Simulation summary

Formula, Symmetry, Case, Theory, Ionization potential [eV]
LiCdInSe3 (010), Cm, film thickness 8.4 Å, r2SCAN meta-GGA, 6.2
Sr4CaO5, I4/m, "(110) surface, 11.3 Å film", r2SCAN meta-GGA, 3.5
Rb2Se5 (010), C2/m, film thickness 12.7 Å, MGGAC, 4.6
Sn2PtSe6, C2/m, "atomically thin sheet, 1-layer", DFT-LDA, 5.8